Q: What does r2SCAN meta-GGA give for Li2GeN2 (I4/mmm)?
A: The orientationally averaged effective hole mass (harmonic average) is 1.121 m₀.

Task: estimate the GGA-PBEsol result for LuLi (Pm-3m) (on the lattice of LuAu).
Answer: average nearest-neighbour interatomic distance 3.012 Å and mean bond length between the Li site and its 8 nearest neighbours 3.012 Å